Computed values

With HSE03, we obtain for half-Heusler ZrCoSb (F-43m) a calculated energy gap of 1.41 eV.